Crystal	Space group	Case	Method	Result	measured
hexagonal CsNiF3	P63/mmc	-	r2SCAN+U	calculated density 4.69 g cm⁻³; E$_{hull}$ (compound itself excluded from the hull) 7 meV atom⁻¹	-
YMn₂PdO₆	Immm	-	r²SCAN	calculated density 6.42 g cm⁻³; cohesive energy per atom 5.40 eV per atom; DOS(E$_{F}$) 0.10 per eV per atom	-
tetragonal TiNi$_{2}$Al$_{4}$Si$_{3}$	#139	-	PBE	calculated density 4.10 g cm⁻³; E$_{hull}$ (compound itself excluded from the hull) 111 meV atom⁻¹; cohesive energy per atom 4.59 eV per atom; DOS(E$_{F}$) 0.49 per eV per atom	-
triclinic GeAs$_{2}$O$_{4}$F$_{2}$	#2	-	PBE	calculated density 3.09 g cm⁻³; cohesive energy per atom 4.33 eV per atom	-
orthorhombic Ca$_{5}$Pt$_{3}$Au$_{2}$	#63	-	r²SCAN	calculated density 8.25 g cm⁻³; E$_{hull}$ (compound itself excluded from the hull) 1 meV atom⁻¹; cohesive energy per atom 4.37 eV per atom; DOS(E$_{F}$) 0.33 per eV per atom	-
EuGeSi	I41md	-	r²SCAN	calculated density 6.31 g cm⁻³; cohesive energy per atom 4.14 eV per atom; DOS(E$_{F}$) 0.403 per eV per atom	-
cubic Ac$_{2}$CuGa	#225	-	r²SCAN	calculated density 8.40 g cm⁻³; cohesive energy per atom 3.74 eV per atom; DOS(E$_{F}$) 0.738 per eV per atom	-
trigonal Tm$_{2}$Ge(TeO$_{6}$)(TeO$_{3}$)$_{2}$	#143	-	r2SCAN+rVV10	calculated density 6.24 g cm⁻³; E$_{hull}$ (compound itself excluded from the hull) 107 meV atom⁻¹	-
cubic BaNi$_{3}$Sb$_{3}$	#200	-	r²SCAN	calculated density 6.78 g cm⁻³; E$_{hull}$ (compound itself excluded from the hull) 120 meV atom⁻¹; cohesive energy per atom 3.76 eV per atom; DOS(E$_{F}$) 0.78 per eV per atom	-
Mo2P2O7	C2/m	-	r2SCAN+U	calculated density 4.04 g cm⁻³; E$_{hull}$ (compound itself excluded from the hull) 155 meV atom⁻¹	-
monoclinic AgAu$_{3}$Sn	#11	treated as non-magnetic	r²SCAN	calculated density 14.58 g cm⁻³; cohesive energy per atom 3.32 eV per atom; DOS(E$_{F}$) 0.29 per eV per atom	-
orthorhombic Cs$_{5}$Ag$_{2}$F$_{8}$	#71	-	PBE	calculated density 4.22 g cm⁻³; E$_{hull}$ (compound itself excluded from the hull) 69 meV atom⁻¹; cohesive energy per atom 3.29 eV per atom	-
hexagonal YRh$_{3}$B$_{2}$	#191	-	PBE	calculated density 8.75 g cm⁻³; E$_{hull}$ (compound itself excluded from the hull) -5 meV atom⁻¹; cohesive energy per atom 6.36 eV per atom; DOS(E$_{F}$) 0.38 per eV per atom	-
hexagonal K$_{2}$MgSn	#194	-	r2SCAN+rVV10	calculated density 2.58 g cm⁻³; cohesive energy per atom 2.02 eV per atom	-
trigonal BaGeOsO$_{6}$	#149	-	r²SCAN	calculated density 6.29 g cm⁻³; E$_{hull}$ (compound itself excluded from the hull) 8 meV atom⁻¹; cohesive energy per atom 5.33 eV per atom	-
PCl3	P21	-	r2SCAN+D4	calculated density 2.02 g cm⁻³; E$_{hull}$ (compound itself excluded from the hull) -96 meV atom⁻¹	-
monoclinic MgI$_{2}$O$_{8}$	#3	-	r²SCAN	calculated density 4.99 g cm⁻³; E$_{hull}$ (compound itself excluded from the hull) 191 meV atom⁻¹; cohesive energy per atom 3.06 eV per atom	-
orthorhombic V$_{3}$BN	#63	-	r²SCAN	calculated density 5.99 g cm⁻³; cohesive energy per atom 5.91 eV per atom; DOS(E$_{F}$) 0.614 per eV per atom	-
tetragonal KCu$_{2}$Sb$_{2}$	#139	-	r2SCAN+rVV10	calculated density 5.88 g cm⁻³; E$_{hull}$ (compound itself excluded from the hull) 58 meV atom⁻¹; cohesive energy per atom 3.13 eV per atom; DOS(E$_{F}$) 0.25 per eV per atom	-
orthorhombic Rb$_{2}$C$_{2}$O$_{4}$	#55	-	PBEsol	calculated density 3.38 g cm⁻³	-
PbSO3	P21/m	-	r²SCAN	calculated density 6.47 g cm⁻³; E$_{hull}$ (compound itself excluded from the hull) 100 meV atom⁻¹; cohesive energy per atom 4.25 eV per atom	density 6.456 g/cm³ (scotlandite, calculated from X-ray cell)
tetragonal RbCoF$_{4}$	#127	-	r2SCAN+U	calculated density 4.06 g cm⁻³; E$_{hull}$ (compound itself excluded from the hull) 13 meV atom⁻¹	-
PaHO2	P63/mmc	-	r²SCAN	calculated density 10.48 g cm⁻³	-
cubic Na$_{3}$YO$_{3}$	#221	-	r²SCAN	calculated density 3.41 g cm⁻³; E$_{hull}$ (compound itself excluded from the hull) 20 meV atom⁻¹; cohesive energy per atom 4.57 eV per atom	-